Calculated properties

Q: What does r²SCAN+rVV10 give for ZnICl (space group Cmmm)?
A: The 3d orbital population per Zn atom (occupied states) is 10, the Zn 3d-band center vs. VBM (occupied states) is -5.95 eV, the 5p orbital population per I atom (occupied states) is 5.5, the I 5p-band center vs. VBM (occupied states) is -1.37 eV, the 3p orbital population per Cl atom (occupied states) is 5.6 and the Cl 3p-band center vs. VBM (occupied states) is -2.52 eV.

Task: estimate the r2SCAN result for LaNi2P4 (space group I4/mmm).
Answer: 3p orbital population per P atom (occupied states) 3.6 and band center ε_3p − E<sub>F</sub> of occupied P states -5.10 eV

Task: estimate the r2SCAN result for BaPtPuS<sub>3</sub> (space group Cmcm).
Answer: 5p orbital population per Ba atom (occupied states) 6.0, Ba 5p-band center vs. VBM (occupied states) -13.25 eV, 5d orbital population per Pt atom (occupied states) 8.8, Pt 5d-band center vs. VBM (occupied states) -2.93 eV, 6d orbital population per Pu atom (occupied states) 2.5 and 5f orbital population per Pu atom (occupied states) 5.2

Q: What does r2SCAN give for Ca<sub>2</sub>TiO<sub>4</sub> (space group P2<sub>1</sub>/c)?
A: The 3d orbital population per Ti atom (occupied states) is 2.1, the Ti 3d-band center vs. VBM (occupied states) is -2.28 eV, the 2p orbital population per O atom (occupied states) is 5.1 and the O 2p-band center vs. VBM (occupied states) is -1.60 eV.